DFT results

Crystal & Space group & System & Functional & Remark & Result \\
\hline
reaction Rh(hfac)(CO)2(g) + 3 (CH3)2NNH2(g) → Rh(s) + 3 CH3NCH2(g) + 3 HCN(g) + 4 CO(g) + 1/2 H2(g) + 6 HF(g) & - & hfac: hexafluoroacetylacetonate & RPBE//rev-vdW-DF2 & this method missed its lab check, putting depositions too far uphill & ΔE_elec of reaction 3.16 eV; ΔG_rxn (200 °C, each gas at 1 bar) -7.27 eV; ΔG_rxn (300 °C, each gas at 1 bar) -9.21 eV; ΔG_rxn (400 °C, each gas at 1 bar) -11.14 eV \\
PdSi & Pnma & Pd on Si's site paired with one Si vacancy & r2SCAN & not checked against measurements; a lower path may exist & pressure derivative of the migration enthalpy, ∂H_m/∂p, for hops along c -2.1 Å^3; attempt frequency ν* along the c axis (Vineyard) 500 THz; modulus of the saddle-point imaginary phonon frequency for c-axis migration 1.4 THz \\
clean Ge(001)-2×1, with its top layer of Bi & - & reaction 2 Bi (top layer) → Bi2(g) + a dimer vacancy (desorption of a group V dimer) at the two atoms of one dimer (bare Bi and bare Bi), 2.56 nm² cell & r²SCAN+rVV10 & not checked against measurements; for the first to leave a perfect terrace & ΔE to the non-interacting products (reaction energy) 4.36 eV \\
N₂ on clean NiAl(110) & - & 1.08 intact molecules per nm² & vdW-DF2 & - & shortest bond from adsorbate N to surface Ni 1.95 Å \\
m-HfO₂ & - & S substituting for O, O site in a shell of 3 Hf, mean radius 2.08 Å, charge states +1 and 0 with net moments of 1 μB and 0 μB respectively & HSE06 & it has rearranged away from the named sites; one charge is never the lowest (negative U); the host also self-traps holes; such energies were too low in their lab check & photon energy of vertical emission on hole capture at charge 0, if radiative 0.50 eV; vertical photoionization energy for hole emission from charge state +1 2.99 eV \\
a-InGaZnO₄ & - & Ga atom (with a share of the trapped electrons; neighbours O at 1.84, 1.97 and 2.02 Å; nearest metal Zn at 2.58 Å; 1.48 Å from the defect) at an O vacancy holding one H (charge -1; as H on metal; the missing O was bonded to 1 In and 2 Ga; nearest metals Ga at 1.5 Å, Zn at 1.6 Å, Zn at 2.3 Å, Ga at 2.5 Å and Ga at 3.0 Å) & HSE06 on r²SCAN geometries & such values missed their lab check; a learned potential made the glass; metals trap two of the electrons, and in HSE06 such forms are almost never as stable as charge +1 & C_Q(⁷¹Ga) -30.9 MHz; EFG asymmetry parameter η 0.53 \\
substitutional Pb on the W site in freestanding 2H-WS₂ monolayer & - & - & HSE06 & such values missed their lab check & (-/2-) CTL above the VBM 2.18 eV; (-/2-) CTL below the CBM 0.19 eV; ε(-1/-2) vs. vacuum -3.94 eV \\
the aqueous cleavage of the In-O bond of In(OH)2(H2O)-OSi(OH)3 (a cluster model of a silicate of In) by F⁻ & - & 3 further explicit waters, etchant at 1 mol/L, an alternative to the lowest path found, a path on which the metal first binds the new group & ωB97M-V/C-PCM//B3LYP-D4 & this method missed its lab check; the metal has fewer neighbors than in many solids, so may react far more easily than its film; the metal may hold too few waters; ωB97M-V's barriers on metals are below measured ones; forms with a further bridge, which can be much lower, were left out & ΔG‡ at 25 °C (maximum rise in G from the reactants or any prior minimum) 38.2 kJ/mol \\
CH2C(O)CHC(CH)O adsorbed on Mo(321) & - & - & RPBE//rev-vdW-DF2 & the same calculation in rev-vdW-DF2 missed its lab check & formation energy w.r.t. CH₄(g) + H₂O(g) + H₂(g) 5.23 eV \\
the reaction RhH(PF3)4(g) + SiH4(g) → RhSi(s) + 4 PF3(g) + 5/2 H2(g) & - & - & r²SCAN+rVV10//rev-vdW-DF2 & this method missed its lab check, putting depositions too far uphill & ΔE_elec of reaction 0.91 eV; ΔG_rxn (200 °C, each gas at 1 bar) -2.42 eV; ΔG_rxn (300 °C, each gas at 1 bar) -3.04 eV; ΔG_rxn (400 °C, each gas at 1 bar) -3.66 eV \\
the gas-phase dissociative electron attachment e⁻ + LiCp → Li + Cp⁻ & - & - & CCSD(T)//ωB97X-D3(BJ) & not checked against measurements & thermochemical threshold E_th(0 K) 1.88 eV \\
bare TiN(100) vs. amorphous Al₂O₃ (7.2 OH nm⁻²) & - & initial uptake of MoO2Cl2 after the inhibitor ethanethiol (100 Pa; a layer with a one-molecule gap in each cell wherever it stays), p_precursor = 10 Pa & transition-state theory on optB88-vdW//r²SCAN+rVV10 (no better than guessing on published processes) & r2SCAN+rVV10 missed its lab check on sticking probabilities; first steps on ideal surfaces, not a film's selectivity; one patch of a glass that a learned potential made; the slab has a lower form; this approach missed its lab check on selectivity; uptake on TiN(100) is rough & decades of uptake selectivity, TiN(100) over Al₂O₃, at 250 °C 0.1 \\
1,3-CHD* → cyclo[CCHCH₂CH₂CHCH]* + H* on the Co(0001) surface & - & chd: 1,3-cyclohexadiene & RPBE//rev-vdW-DF2 & - & activation barrier relative to the adsorbed reactant 0.68 eV; saddle-point energy with respect to the gaseous reactant 0.70 eV \\
amorphous SiO₂ with 4.1 OH per 100 Å² of surface & - & reaction O-H* + butanal → O-(butanal·H)*, 1.45 nm² surface unit cell & HSE06-D3(BJ)//r²SCAN+rVV10 & not checked against measurements; one patch of a glass that a learned potential made; the slab has a lower form & reaction energy to the adsorbed products, relative to the separated reactants -0.81 eV \\
amorphous InZnO_x (In/Zn = 1/3) & - & O atom (neighbours Zn at 1.96 Å (which has 4 O), Zn at 2.01 Å (4 O), Zn at 2.04 Å (4 O), In at 2.27 Å (5 O); 2.68 Å from the defect) at interstitial H (charge 0; as H on metal; nearest metals Zn at 1.7 Å, Zn at 2.1 Å, Zn at 2.8 Å, Zn at 3.0 Å and Zn at 3.1 Å) & r2SCAN & a learned potential made the glass; the structure isn't a minimum in HSE06; this form is never the stable one in HSE06 & ¹⁷O Fermi contact term -27.2 MHz; smallest-magnitude ¹⁷O A-tensor principal component -14.1 MHz; ¹⁷O HFC tensor principal value of intermediate magnitude -14.3 MHz; largest-magnitude principal value of the ¹⁷O hyperfine tensor -53.3 MHz \\
adsorbed CH₂C(O)CHC(CH₂)O on Ru(0001) with preadsorbed O at 3.9 atoms/nm² & - & 1.02 nm² surface supercell & optB88-vdW//rev-vdW-DF2 & the same calculation in rev-vdW-DF2 missed its lab check on clean surfaces & formation energy w.r.t. CH₄(g) + H₂O(g) + H₂(g) 4.06 eV; adsorption energy penalty vs. the clean surface (positive = weaker binding) 0.44 eV \\